DFT results

compound	symmetry	case	method	remark	result
amorphous InGaZnO4 (cooled at 3 K/ps)	-	In atom (with a share of the trapped electrons; neighbours O at 2.18, 2.24, 2.40, 2.44 and 2.44 Å; nearest metal Ga at 2.64 Å; 4.46 Å from the defect) at interstitial H (charge -1; as a hydroxyl; nearest metals Ga at 2.4 Å, Zn at 2.6 Å, Ga at 2.6 Å, In at 2.7 Å and In at 2.9 Å)	HSE06 ΔSCF on r2SCAN geometries	not checked against measurements; a learned potential made the glass; metals trap two of the electrons, and in HSE06 such forms are almost never as stable as charge +1; includes a lasting rearrangement of the glass; without the cell's charged background, about 0.2 eV higher per unit of positive charge	In 3d core-level binding energy shift relative to the In average in the defect-free film -0.10 eV
amorphous In-Ga-Zn oxide (In:Ga:Zn = 3:1:1)	-	In atom (neighbours O at 2.08, 2.08, 2.12 and 2.14 Å; H at 1.82 Å; nearest metal Zn at 3.28 Å; 1.82 Å from the defect) at an O vacancy holding one H (charge +1; as H on metal; the missing O was bonded to 3 In; nearest metals In at 2.1 Å, In at 2.1 Å, In at 2.1 Å, Ga at 3.5 Å and In at 3.8 Å)	r2SCAN ΔSCF	not checked against measurements; a learned potential made the glass; without the cell's charged background, about 0.2 eV higher per unit of positive charge	In 3d core-level binding energy shift relative to the In average in the defect-free film 0.29 eV
amorphous In-Ga-Zn oxide (In:Ga:Zn = 1:1:4)	-	In atom (with a share of the trapped electrons; neighbours O at 2.10, 2.18, 2.23 and 2.26 Å; nearest metal In at 2.79 Å; 2.48 Å from the defect) at interstitial H (charge -1; as a hydroxyl; nearest metals In at 2.5 Å, Zn at 2.7 Å, Zn at 2.7 Å, Zn at 2.7 Å and Zn at 2.7 Å)	HSE06 ΔSCF on r2SCAN geometries	not checked against measurements; a learned potential made the glass; metals trap two of the electrons, and in HSE06 such forms are almost never as stable as charge +1; includes a lasting rearrangement of the glass; without the cell's charged background, about 0.2 eV higher per unit of positive charge	In 3d core-level binding energy shift relative to the In average in the defect-free film -0.35 eV
amorphous In-Ga-Zn-O (In:Ga:Zn = 1:1:2)	-	In atom (neighbours O at 2.07, 2.10, 2.13, 2.15 and 2.38 Å; nearest metal Ga at 3.10 Å), defect-free, melt-quenched sample 3	r2SCAN ΔSCF	not checked against measurements; a learned potential made the glass	In 3d core-level binding energy shift relative to the In average in the defect-free film 0.10 eV
amorphous In-Ga-Zn-O (In:Ga:Zn = 10:1:1)	-	In atom (with a share of the trapped electrons; neighbours O at 2.11, 2.14, 2.26 and 2.27 Å; nearest metal In at 3.11 Å; 1.75 Å from the defect) at an O vacancy holding one H (charge -1; as H on metal; the missing O was bonded to 4 In; nearest metals In at 1.7 Å, In at 1.9 Å, In at 2.2 Å, In at 3.1 Å and In at 3.7 Å)	r2SCAN ΔSCF	not checked against measurements; a learned potential made the glass; it may ionize in a larger cell; metals trap two of the electrons, and in HSE06 such forms are almost never as stable as charge +1; without the cell's charged background, about 0.2 eV higher per unit of positive charge	In 3d core-level binding energy shift relative to the In average in the defect-free film -0.64 eV
bixbyite In2O3	Ia-3	defect pair of a native O interstitial and a Sn-on-In substitution (O_i–Sn_In), charge -1, on the In site with 6 O at 2.13 to 2.23 Å, atom: In with 7 O at 2.15 to 2.52 Å, 2.2 Å from the defect	r2SCAN ΔSCF	such values missed their lab check, which had only other elements	indium 3d core-electron binding energy minus its value at the same site in the defect-free lattice -0.57 eV; In 3d core-level binding energy shift relative to the average over In sites in the perfect crystal -0.56 eV; In 3d BE shift due to initial-state effects, relative to the same lattice site in the pristine bulk -0.57 eV; final-state term of the In 3d CLS (referenced to the equivalent site in the defect-free bulk) 0.00 eV
overlayer of Al2O3 on (001)-oriented In0.5Ga0.5As terminated by arsenic atoms	-	In atom (bonded to 3 As at 2.55 to 2.56 Å; 4.2 Å from the defect's centre; 5.7 Å into the In0.5Ga0.5As from the interface) at O on As's site with added H (charge +2; 3.0 Å into the In0.5Ga0.5As from the interface) in a stack	PBEsol ΔSCF on HSE06 geometries	atoms' shifts narrowly missed their lab check; one small model of the interface; the alloy is an ordered stand-in	In 3d binding energy shift referenced to the average in the interior of defect-free In0.5Ga0.5As 0.69 eV; In 3d binding energy shift due to initial-state effects, relative to the line averaged over the In0.5Ga0.5As interior before the defect is introduced 0.75 eV; screening part of ΔBE(In 3d) vs. avg. BE inside defect-free In0.5Ga0.5As -0.06 eV
amorphous In-Ga-Zn-O (In:Ga:Zn = 4:2:3)	-	metal atom (of those within 4 Å) whose 1s level changes most at interstitial H (charge +1)	HSE06 ΔSCF on r2SCAN geometries	not checked against measurements; a learned potential made the glass; without the cell's charged background, about 0.2 eV higher per unit of positive charge; some sites aren't minima in HSE06; some sites include a lasting rearrangement of the glass	average In 3d binding energy shift for 9 sites occupied by In, with respect to the In average in the defect-free film 0.16 eV; minimum In 3d core-level binding-energy shift over 9 In sites (relative to the In mean in the defect-free film) -0.43 eV; In 3d core-level binding energy shift relative to the In average in the defect-free film (maximum over 9 sites where the atom is In) 0.42 eV; ΔEB(In 3d) relative to the In average in the defect-free film (mean of the 5 sites coordinated to 5 O) 0.16 eV; ΔEB(In 3d) relative to the In average in the defect-free film (mean of the 3 sites coordinated to 6 O) 0.07 eV
amorphous In-Ga-Zn-O (In:Ga:Zn = 1:2:1)	-	metal with a share of the trapped electrons at interstitial H (charge -1; with two electrons trapped on metals)	r2SCAN ΔSCF	not checked against measurements; a learned potential made the glass; without the cell's charged background, about 0.2 eV higher per unit of positive charge; some sites may ionize in a larger cell; most sites include a lasting rearrangement of the glass; most sites are probably less stable than at charge +1	ΔEB(In 3d) relative to the In average in the defect-free film (mean of the 5 sites coordinated to 3 O) -0.27 eV; ΔEB(In 3d) relative to the In average in the defect-free film (mean of the 7 sites coordinated to 4 O) -0.50 eV
a-In-Zn-O (cation ratio In:Zn = 1:2)	-	In atom (with a share of the trapped electrons; neighbours O at 2.10, 2.15, 2.25 and 2.30 Å; nearest metal In at 2.84 Å; 1.83 Å from the defect) at an O vacancy (charge 0; the missing O was bonded to 4 In; nearest metals In at 1.7 Å, In at 1.8 Å, In at 2.5 Å, Zn at 2.9 Å and In at 2.9 Å)	HSE06 ΔSCF on r2SCAN geometries	not checked against measurements; a learned potential made the glass; includes a lasting rearrangement of the glass	In 3d core-level binding energy shift relative to the In average in the defect-free film 0.18 eV
amorphous InGa3Zn2O8 capped with amorphous HfO2	-	In atom (bonded to 5 O at 2.06 to 2.36 Å; 6.0 Å into the amorphous InGa3Zn2O8 from the interface) in a stack	HSE06 ΔSCF	atoms' shifts narrowly missed their lab check; one small model of the interface	In 3d binding energy shift relative to the average inside the amorphous InGa3Zn2O8 0.22 eV
amorphous In-Ga-Zn-O (In:Ga:Zn = 5:1:3)	-	In atom (neighbours O at 2.09, 2.10, 2.18, 2.27, 2.33 and 2.40 Å; nearest metal Zn at 3.08 Å), defect-free, melt-quenched sample 4	r2SCAN ΔSCF	not checked against measurements; a learned potential made the glass	In 3d core-level binding energy shift relative to the In average in the defect-free film -0.22 eV
a-In-Ga-O (cation ratio In:Ga = 2:1)	-	In atom (neighbours O at 2.09, 2.10, 2.16 and 2.16 Å; H at 1.91 Å; nearest metal In at 3.19 Å; 1.91 Å from the defect) at interstitial H (charge -1; as H on metal; nearest metals In at 1.9 Å, In at 1.9 Å, Ga at 2.5 Å, Ga at 2.6 Å and In at 3.2 Å)	HSE06 ΔSCF on r2SCAN geometries	not checked against measurements; a learned potential made the glass; usually not the lowest form at this charge; includes a lasting rearrangement of the glass; without the cell's charged background, about 0.2 eV higher per unit of positive charge	In 3d core-level binding energy shift relative to the In average in the defect-free film 0.51 eV
amorphous In-Ga-Zn-O (In:Ga:Zn = 2:3:1)	-	In atom (with a share of the trapped electrons; neighbours O at 2.32, 2.38 and 2.38 Å; nearest metal In at 3.21 Å; 2.25 Å from the defect) at an O vacancy holding one H (charge -1; as H on metal; the missing O was bonded to 2 In and 1 Ga; nearest metals Ga at 1.8 Å, In at 2.2 Å, In at 2.2 Å, Ga at 3.4 Å and In at 3.5 Å)	HSE06 ΔSCF on r2SCAN geometries	not checked against measurements; a learned potential made the glass; it may ionize in a larger cell; metals trap two of the electrons, and in HSE06 such forms are almost never as stable as charge +1; includes a lasting rearrangement of the glass; without the cell's charged background, about 0.2 eV higher per unit of positive charge	In 3d core-level binding energy shift relative to the In average in the defect-free film -0.77 eV
amorphous In-Ga-Zn-O (In:Ga:Zn = 4:1:1)	-	In atom (with a share of the trapped electrons; neighbours O at 2.07, 2.21, 2.24 and 2.33 Å; nearest metal In at 2.84 Å; 2.47 Å from the defect) at interstitial H (charge -1; as a hydroxyl; nearest metals In at 2.4 Å, In at 2.5 Å, In at 2.8 Å, In at 2.9 Å and In at 2.9 Å)	r2SCAN ΔSCF	not checked against measurements; a learned potential made the glass; it may ionize in a larger cell; metals trap two of the electrons, and in HSE06 such forms are almost never as stable as charge +1; includes a lasting rearrangement of the glass; without the cell's charged background, about 0.2 eV higher per unit of positive charge	In 3d core-level binding energy shift relative to the In average in the defect-free film -0.39 eV
amorphous In-Ga-Zn-O (In:Ga:Zn = 2:2:1)	-	In atom (with a share of the trapped electrons; neighbours O at 2.17, 2.18, 2.20, 2.29 and 2.34 Å; nearest metal In at 2.83 Å; 4.95 Å from the defect) at interstitial H (charge -1; as a hydroxyl; nearest metals Ga at 2.4 Å, Zn at 2.4 Å, Ga at 2.6 Å, In at 2.8 Å and Zn at 2.9 Å)	LAK ΔSCF on r2SCAN geometries	not checked against measurements; a learned potential made the glass; it may ionize in a larger cell; metals trap two of the electrons, and in HSE06 such forms are almost never as stable as charge +1; without the cell's charged background, about 0.2 eV higher per unit of positive charge	In 3d core-level binding energy shift relative to the In average in the defect-free film -0.22 eV
amorphous In-Ga-Zn oxide (In:Ga:Zn = 2:1:2)	-	In atom (with a share of the trapped electrons; neighbours O at 2.04, 2.18 and 2.19 Å; nearest metal Zn at 2.56 Å; 1.87 Å from the defect) at an O vacancy (charge 0; the missing O was bonded to 2 In and 2 Zn; nearest metals Zn at 1.8 Å, In at 1.9 Å, Zn at 2.2 Å, In at 2.5 Å and In at 2.9 Å)	r2SCAN ΔSCF	not checked against measurements; a learned potential made the glass; it may ionize in a larger cell	In 3d core-level binding energy shift relative to the In average in the defect-free film -0.70 eV
amorphous In-Ga-Zn-O (In:Ga:Zn = 2:1:1)	-	In atom (neighbours O at 2.07, 2.08, 2.12, 2.21, 2.29 and 2.41 Å; nearest metal In at 3.18 Å), defect-free, melt-quenched sample 5	HSE06 ΔSCF on r2SCAN geometries	not checked against measurements; a learned potential made the glass	In 3d core-level binding energy shift relative to the In average in the defect-free film -0.22 eV
amorphous In-Ga-Zn-O (In:Ga:Zn = 5:1:6)	-	In atom (neighbours O at 2.14, 2.18, 2.20, 2.22 and 2.47 Å; H at 1.86 Å; nearest metal Zn at 2.96 Å; 1.86 Å from the defect) at interstitial H (charge -1; as H on metal; nearest metals In at 1.9 Å, Zn at 1.9 Å, Zn at 2.4 Å, In at 2.5 Å and Ga at 3.2 Å)	LAK ΔSCF on r2SCAN geometries	not checked against measurements; a learned potential made the glass; usually not the lowest form at this charge; without the cell's charged background, about 0.2 eV higher per unit of positive charge	In 3d core-level binding energy shift relative to the In average in the defect-free film -0.11 eV
amorphous In-Zn oxide (In:Zn = 1:1)	-	In atom (neighbours O at 2.11, 2.12, 2.15, 2.19, 2.24 and 2.36 Å; nearest metal In at 3.12 Å; 2.94 Å from the defect) at interstitial H (charge +1; as a hydroxyl; nearest metals Zn at 2.5 Å, Zn at 2.5 Å, In at 2.8 Å, In at 2.9 Å and In at 3.1 Å)	r2SCAN ΔSCF	not checked against measurements; a learned potential made the glass; without the cell's charged background, about 0.2 eV higher per unit of positive charge	In 3d core-level binding energy shift relative to the In average in the defect-free film 0.05 eV
a-In-Ga-O (cation ratio In:Ga = 3:1)	-	In atom (neighbours O at 2.19, 2.21, 2.21, 2.22 and 2.23 Å; H at 1.78 Å; nearest metal In at 3.11 Å; 1.78 Å from the defect) at an O vacancy holding one H (charge -1; as H on metal; the missing O was bonded to 3 In and 1 Ga; nearest metals Ga at 1.3 Å, In at 1.7 Å, In at 2.6 Å, In at 2.6 Å and In at 3.7 Å)	r2SCAN ΔSCF	not checked against measurements; a learned potential made the glass; metals trap two of the electrons, and in HSE06 such forms are almost never as stable as charge +1; without the cell's charged background, about 0.2 eV higher per unit of positive charge	In 3d core-level binding energy shift relative to the In average in the defect-free film -0.03 eV
amorphous In-Ga-Zn-O (In:Ga:Zn = 3:1:2)	-	In atom (with a share of the trapped electrons; neighbours O at 2.10, 2.24 and 2.34 Å; nearest metal Zn at 2.96 Å; 3.68 Å from the defect) at interstitial H (charge -1; as a hydroxyl; nearest metals Zn at 2.4 Å, Zn at 2.4 Å, In at 2.6 Å, In at 2.7 Å and In at 2.9 Å)	HSE06 ΔSCF on r2SCAN geometries	not checked against measurements; a learned potential made the glass; the structure isn't a minimum in HSE06; it may ionize in a larger cell; metals trap two of the electrons, and in HSE06 such forms are almost never as stable as charge +1; includes a lasting rearrangement of the glass; without the cell's charged background, about 0.2 eV higher per unit of positive charge	In 3d core-level binding energy shift relative to the In average in the defect-free film -0.33 eV
amorphous In2O3 capped with amorphous HfO2	-	In atom (bonded to 5 O at 2.09 to 2.19 Å; 2.6 Å from the defect's centre; 2.4 Å into the amorphous In2O3 from the interface) at an O vacancy with added 2 H (charge +4; 2.1 Å into the amorphous In2O3 from the interface) in a stack	HSE06 ΔSCF	atoms' shifts narrowly missed their lab check; one small model of the interface; the passivant doesn't stay bonded at the defect	ΔBE(In 3d) vs. the interior mean of defect-free amorphous In2O3 0.31 eV
InP	-	native P interstitial (P_i), charge +1, atom: In with 3 P at 2.45 to 2.48 Å, part of the defect	HSE06 ΔSCF on r2SCAN geometries	such values missed their lab check, which had only other elements; one k-point can split like atoms by about 0.3 eV	In 3d binding energy shift with respect to the pristine bulk 0.63 eV
amorphous In-Zn oxide (In:Zn = 2:1)	-	In atom (neighbours O at 2.07, 2.11, 2.13, 2.21, 2.24 and 2.35 Å; nearest metal Zn at 3.06 Å; 2.6 Å from the defect) at interstitial H (charge +1; as a hydroxyl; nearest metals Zn at 2.3 Å, In at 2.6 Å, In at 2.6 Å, Zn at 2.6 Å and In at 2.9 Å)	LAK ΔSCF on r2SCAN geometries	not checked against measurements; a learned potential made the glass; without the cell's charged background, about 0.2 eV higher per unit of positive charge	In 3d core-level binding energy shift relative to the In average in the defect-free film -0.23 eV
a-In-Ga-O (cation ratio In:Ga = 1:5)	-	In atom (neighbours O at 2.08, 2.09, 2.13, 2.18 and 2.20 Å; nearest metal Ga at 2.88 Å; 2.38 Å from the defect) at an O vacancy (charge +2; the missing O was bonded to 1 In and 2 Ga; nearest metals Ga at 2.0 Å, In at 2.4 Å, Ga at 2.5 Å, Ga at 3.4 Å and Ga at 3.7 Å)	HSE06 ΔSCF on r2SCAN geometries	not checked against measurements; a learned potential made the glass; the structure isn't a minimum in HSE06; includes a lasting rearrangement of the glass; without the cell's charged background, about 0.2 eV higher per unit of positive charge	In 3d core-level binding energy shift relative to the In average in the defect-free film 0.67 eV
amorphous InGaZnO4 capped with amorphous HfO2	-	In atom (bonded to 4 O at 2.03 to 2.17 Å; 2.6 Å into the amorphous InGaZnO4 from the interface) in a stack	r2SCAN ΔSCF on HSE06 geometries	atoms' shifts narrowly missed their lab check; one small model of the interface	In 3d binding energy shift relative to the average inside the amorphous InGaZnO4 0.13 eV
Si	-	defect pair of In at a substitutional site and As at a substitutional site (In_Si–As_Si), charge 0, atom: In with 3 Si at 2.51 Å and 1 As at 2.62 Å, part of the defect	PBEsol ΔSCF on r2SCAN geometries	such values missed their lab check, which had only other elements; one k-point can split like atoms by about 0.3 eV	In 3d core-level shift with respect to In_Si in the -1 charge state 0.60 eV
amorphous In-Zn oxide (In:Zn = 1:3)	-	In atom (neighbours O at 2.07, 2.22, 2.27, 2.27 and 2.37 Å; H at 1.73 Å; nearest metal Zn at 2.90 Å; 1.73 Å from the defect) at an O vacancy holding one H (charge -1; as H on metal; the missing O was bonded to 3 In and 1 Zn; nearest metals In at 1.7 Å, Zn at 2.0 Å, Zn at 2.2 Å, Zn at 2.7 Å and Zn at 3.0 Å)	LAK ΔSCF on r2SCAN geometries	not checked against measurements; a learned potential made the glass; it may ionize in a larger cell; metals trap two of the electrons, and in HSE06 such forms are almost never as stable as charge +1; without the cell's charged background, about 0.2 eV higher per unit of positive charge	In 3d core-level binding energy shift relative to the In average in the defect-free film -0.24 eV